Formula & Symmetry & System & Theory & Remark & Formation energy with the Fermi level at midgap [eV] \\
\hline
ordered Cd0.5Zn0.5Te & Cm & zinc-site aluminum (Al_{Zn}), Wyckoff site 2a, (x, y, z) = (0.75, 0, 0.25), atomic chemical potentials minimizing the defect formation energy & r2SCAN+rVV10 with HSE06 band edges & - & 0.02 \\
InGa2N3 & Cmc2_1 & gallium monovacancy (V_{Ga}), equilibrated with the crystal's decomposition phases & r2SCAN with HSE06 band edges & further charges may be stable & 6.27 \\
MgZn2N2 & P-3m1 & zinc monovacancy (V_{Zn}), equilibrated with the crystal's decomposition phases & r2SCAN with HSE06 band edges & - & 1.42 \\
zinc telluride & F-43m & zinc interstitial (Zn_{i}), growth conditions giving the lowest defect formation energy & r2SCAN+rVV10 with HSE06 band edges & - & 2.32 \\
CdSnSbP & Cc & tin-site nickel (Ni_{Sn}), growth conditions giving the lowest defect formation energy & r2SCAN+rVV10 with HSE06 band edges & - & 1.98 \\
Bi3NbO7 & P-1 & bismuth monovacancy (V_{Bi}), Wyckoff 2i, x = 0.27, y = 0.54, z = 0.87, growth conditions giving the defect its lowest formation energy & r2SCAN with HSE06 band edges & By its imaginary polar vibration the perfect crystal would distort at 0 K, and these numbers are for the undistorted form & 0.38 \\
InAlO3 & P6_3/mmc & oxygen-site nitrogen (N_{O}), 4f site at (1/3, 2/3, 0.09), at the chemical potential limit minimizing the defect formation energy & r2SCAN with HSE06 band edges & - & 3.17 \\
Y3BiSe6 & P2_1/m & yttrium monovacancy (V_{Y}), crystallographic site 2e at (0.34, 0.25, 0.92), synthesis conditions most favoring the defect & r2SCAN+rVV10 with HSE06 band edges & further charges may be stable & 0.83 \\
AgZn3InS5 & P1 & antisite silver on the zinc sublattice (Ag_{Zn}), Wyckoff site 1a, (x, y, z) = (0.5, 0.34, 0.01), atomic chemical potentials minimizing the defect formation energy & r2SCAN with HSE06 band edges & further charges may be stable & 0.23 \\
24R-silicon carbide & - & antisite carbon on the silicon sublattice (C_{Si}), Wyckoff site 3a, (x, y, z) = (0, 0, 0.29), atomic chemical potentials minimizing the defect formation energy & r2SCAN with HSE06 band edges & - & 3.40 \\
MgGa4O7 & C2/c & gallium monovacancy (V_{Ga}), 8f site at (0.12, 0.44, 0.71), most favorable growth conditions for the defect & r2SCAN with HSE06 band edges & - & 4.85 \\
YIrF6 & R-3 & hydrogen interstitial (H_{i}), growth conditions giving the lowest defect formation energy & r2SCAN with HSE06 band edges & - & 1.41 \\